compound  system  functional  remark  result
Li on Ta's site in amorphous TaC  mean over sites  r²SCAN  not checked against measurements; a learned potential made the glass; other atoms move most in some hops; some hops don't start from their lowest state; only 2 sites gave a value; sites were chosen for an easy hop of the host's atom  ΔE‡ for the hop into a neighboring Ta vacancy 0.18 eV; vacancy-mechanism activation energy referenced to Ta self-diffusion, ΔEm − Eb with Eb positive for attraction -1.15 eV
Re substituted at the Ta position in non-crystalline Ta50N32O18  avg. over sites  r²SCAN  not checked against measurements; a learned potential made the glass; sites were chosen for an easy hop of the host's atom  ΔE‡ for the hop into a neighboring Ta vacancy 1.95 eV
B substituted at the Ta position in non-crystalline TaC  avg. over sites  RPBE on r²SCAN geometries  not checked against measurements; a learned potential made the glass; sites were chosen for an easy hop of the host's atom  ΔE‡ for the hop into a neighboring Ta vacancy 0.96 eV
Au substituted at the Ta position in non-crystalline Ta4N  avg. over sites  r²SCAN  not checked against measurements; a learned potential made the glass; sites were chosen for an easy hop of the host's atom  ΔE‡ for the hop into a neighboring Ta vacancy 0.90 eV